First-principles data

monoclinic hafnium dioxide, La substitutional on Hf paired with a Nb substitutional on Hf (La_Hf–Nb_Hf), charge +1, spin 1/2, about C1 symmetry, nucleus: Hf with 7 O at 2.00 to 2.42 Å, 2.2 Å from the atom with the most spin; HSE06 hybrid DFT (remark: the isotropic part lacks core polarization); isotropic component of the ¹⁷⁷Hf hyperfine tensor -24.9 MHz; ¹⁷⁷Hf anisotropic hyperfine parameter b (A∥ = a + 2b) -1.02 MHz